{"compound": "W₃FeCo₄", "space_group": "#139", "method": "PBEsol", "incompressibility [GPa]": 290}
{"compound": "ordered In₀.₇₅Ga₀.₂₅As₀.₇₅Sb₀.₂₅", "space_group": "#8", "method": "PET-MAD-S 1.6+D3(BJ) (machine-learned potential)", "incompressibility [GPa]": 54}